bare C54-TiSi2(001), surface Ti atom (bonded to 8 Si, and to S of the adsorbate; level with the adsorbate-free surface's top heavy atom) beside intact adsorbed H2S, coverage 0.64 per nm² | PBEsol ΔSCF on r2SCAN+rVV10 geometries (remark: its lab check passed, but had no case like this; the thin slab distorts; the surface is metastable, as it has a lower form; its calibration, in a metal, may not carry over; at best metastable, as a reacted form is lower) | binding energy Eb of the titanium 2p3/2 level with respect to the Fermi energy after calibration to one experimental line: 453.82 eV